First-principles data

crystal, case, method, remark, result
bare Co(0001), "ordered monolayer of the carboxylic acid C12H25NO2 (R-COOH → RCOO* + ½ H2, R = 11-aminoundecyl)", r²SCAN+rVV10 on rev-vdW-DF2 geometries, "not checked against measurements; a small difference, which magnifies errors", energy change per molecule added on taking the packing density from 3.81 to 4.76 per nm² (negative if energy is released) -2.3 eV; energy change per molecule added on taking the packing density from 4.76 to 5.44 per nm² (negative if energy is released) -2.0 eV
bare wurtzite ZnO(10-10), "ordered monolayer of the phosphonic acid C11H25O3P (R-PO(OH)2 → RPO3H* + H*, R = undecyl, H* on a surface anion)", rev-vdW-DF2, "not checked against measurements; a small difference, which magnifies errors; at one density or more, protons moved, so the layer isn't quite the equation's product", energy change per molecule added on taking the packing density from 2.39 to 2.98 per nm² (negative if energy is released) -3.9 eV
H-capped Ge(111) (every first-layer Ge bearing a single H), "ordered monolayer of the alkene C8H8 (Ge-H* + R-CH=CH2 → Ge-CH2CH2R*, R = phenyl)", rev-vdW-DF2, "not checked against measurements; a small difference, which magnifies errors", energy change per molecule added on taking the packing density from 3.61 to 4.81 per nm² (negative if energy is released) -1.0 eV
clean RuAl(110), "ordered monolayer of the alkyne C20H38 (R-C≡CH → RCC* + ½ H2, R = octadecyl)", optB88-vdW on rev-vdW-DF2 geometries, "not checked against measurements; r2SCAN+rVV10's magnetism here may be an artefact; a small difference, which magnifies errors", energy change per molecule added on taking the packing density from 3.19 to 3.99 per nm² (negative if energy is released) -4.6 eV; energy change per molecule added on taking the packing density from 3.99 to 5.32 per nm² (negative if energy is released) -3.5 eV
unmodified tungsten (110), "ordered monolayer of the phosphonic acid C6H7O3P (R-PO(OH)2 → RPO3H* + ½ H2, R = phenyl)", BEEF-vdW on rev-vdW-DF2 geometries, "not checked against measurements; a small difference, which magnifies errors; at one density or more, a ring has leant over, and binds through its carbons; at one density or more, a proton has passed between the heads, so the equation gives their average form", energy change per molecule added on taking the packing density from 3.54 to 4.04 per nm² (negative if energy is released) 0.3 eV; energy change per molecule added on taking the packing density from 4.04 to 4.72 per nm² (negative if energy is released) -4.6 eV
bare Ga2O3(010) in its β phase, "ordered monolayer of the phosphonic acid C10H6F17O3P (R-PO(OH)2 → RPO3H* + H*, R = 1H,1H,2H,2H-perfluorodecyl, H* on a surface anion)", r²SCAN+rVV10 on rev-vdW-DF2 geometries, "not checked against measurements; the uncoated surface has a lower, rebuilt form; a small difference, which magnifies errors; at one density or more, protons moved, so the layer isn't quite the equation's product; at one density or more, includes a rearrangement of the surface", energy change per molecule added on taking the packing density from 1.46 to 2.91 per nm² (negative if energy is released) -4.6 eV
bare rutile GeO2(110), "ordered monolayer of the phosphonic acid C6H7O3P (R-PO(OH)2 → RPO3H* + H*, R = phenyl, H* on a surface anion)", rev-vdW-DF2, "not checked against measurements; sensitive to the slab's thickness; a small difference, which magnifies errors; at one density or more, not every molecule is bonded to the surface; at one density or more, protons moved, so the layer isn't quite the equation's product; at one density or more, a proton has passed between the heads, so the equation gives their average form", energy change per molecule added on taking the packing density from 3.74 to 4.20 per nm² (negative if energy is released) -1.1 eV
pristine (110) surface of rutile TiO2, "ordered monolayer of the phosphonic acid C11H25O3P (R-PO(OH)2 → RPO3H* + H*, R = undecyl, H* on a surface anion)", optB88-vdW on rev-vdW-DF2 geometries, "not checked against measurements; sensitive to the slab's thickness; a small difference, which magnifies errors; at one density or more, protons moved, so the layer isn't quite the equation's product", energy change per molecule added on taking the packing density from 2.61 to 3.49 per nm² (negative if energy is released) -3.1 eV
pristine m-WO3(001), "ordered monolayer of C6H6O (R-OH → RO* + H*, R = phenyl, H* on a surface anion)", optB88-vdW on rev-vdW-DF2 geometries, "not checked against measurements; a small difference, which magnifies errors; at one density or more, protons moved, so the layer isn't quite the equation's product", energy change per molecule added on taking the packing density from 1.84 to 3.69 per nm² (negative if energy is released) -1.7 eV
α-quartz SiO2(0001) with a surface concentration of geminal silanols of 9.7 × 10¹⁴ cm⁻², "ordered monolayer of the silanetriol C7H10O3Si (O-H* + R-Si(OH)3 → O-Si(OH)2R* + H2O, R = benzyl)", BEEF-vdW on rev-vdW-DF2 geometries, "not checked against measurements; the silanes aren't cross-linked; a small difference, which magnifies errors; at one density or more, includes a rearrangement of the surface", energy change per molecule added on taking the packing density from 3.25 to 4.87 per nm² (negative if energy is released) 0.2 eV
unmodified iridium (111), "ordered monolayer of the phosphonic acid C11H25O3P (R-PO(OH)2 → RPO3H* + ½ H2, R = undecyl)", optB88-vdW on rev-vdW-DF2 geometries, "not checked against measurements; a thicker slab probably binds a little more strongly; a small difference, which magnifies errors", energy change per molecule added on taking the packing density from 3.93 to 4.49 per nm² (negative if energy is released) -2.7 eV; energy change per molecule added on taking the packing density from 4.49 to 5.24 per nm² (negative if energy is released) -1.8 eV
clean RuO2(110), "ordered monolayer of the thiol C12H26S (R-SH → RS* + H*, R = dodecyl, H* on a surface anion)", rev-vdW-DF2, "not checked against measurements; r2SCAN+rVV10's magnetism here may be an artefact; a small difference, which magnifies errors; at one density or more, a packing that reacted further is lower, so the layer may not last; at one density or more, without spin, though the layer may be magnetic", energy change per molecule added on taking the packing density from 3.40 to 5.10 per nm² (negative if energy is released) -2.2 eV
unmodified platinum (111), "ordered monolayer of the carboxylic acid C13H26O2 (R-COOH → RCOO* + ½ H2, R = dodecyl)", rev-vdW-DF2, "not checked against measurements; a small difference, which magnifies errors", energy change per molecule added on taking the packing density from 3.75 to 4.28 per nm² (negative if energy is released) -1.3 eV; energy change per molecule added on taking the packing density from 4.28 to 5.00 per nm² (negative if energy is released) -0.7 eV
unmodified copper (111), "ordered monolayer of the alcohol C10H5F17O (R-OH → RO* + ½ H2, R = 1H,1H,2H,2H-perfluorodecyl)", rev-vdW-DF2, "not checked against measurements; a small difference, which magnifies errors", energy change per molecule added on taking the packing density from 2.60 to 3.04 per nm² (negative if energy is released) -1.5 eV; energy change per molecule added on taking the packing density from 3.04 to 3.64 per nm² (negative if energy is released) -0.6 eV
bare NiAl(110), "ordered monolayer of the carboxylic acid C7HF5O2 (R-COOH → RCOO* + ½ H2, R = pentafluorophenyl)", r²SCAN+rVV10 on rev-vdW-DF2 geometries, "not checked against measurements; a small difference, which magnifies errors", energy change per molecule added on taking the packing density from 2.89 to 3.46 per nm² (negative if energy is released) -2.3 eV; energy change per molecule added on taking the packing density from 3.46 to 4.33 per nm² (negative if energy is released) -2.4 eV
bare monoclinic ZrO2(-111), "ordered monolayer of the thiol C6HF5S (R-SH → RS* + H*, R = pentafluorophenyl, H* on a surface anion)", r²SCAN+rVV10 on rev-vdW-DF2 geometries, "not checked against measurements; a small difference, which magnifies errors", energy change per molecule added on taking the packing density from 2.25 to 3.38 per nm² (negative if energy is released) -1.0 eV
unmodified silver (111), "ordered monolayer of the alcohol C8H18O (R-OH → RO* + ½ H2, R = octyl)", rev-vdW-DF2, "not checked against measurements; a small difference, which magnifies errors", energy change per molecule added on taking the packing density from 3.97 to 4.63 per nm² (negative if energy is released) -0.5 eV; energy change per molecule added on taking the packing density from 4.63 to 5.56 per nm² (negative if energy is released) -0.1 eV